First-principles data

At the r2SCAN+rVV10 level, the band of the O-H stretch of hydrogen-bonded OH bonded to Si (one mode per cell) at the reacting site after the step In-O-H* + HfCl4 → In-O-HfCl3* + HCl (earlier: InMe3 binds at O-H and loses Me as CH4, then H2O replaces the grafted group's Me with OH, releasing CH4 (twice)) on α-cristobalite SiO2(101) with 4.9 single silanols per nm² (1.6 nm² cell) (remark: the product may have lower forms) shows an average length of the bonds undergoing the stretching vibration of 0.988 Å, a Cartesian spring constant between the bonded atoms along the internuclear axis of 37.5 eV/Å² and a hydrogen-bonded H···O separation of 1.70 Å.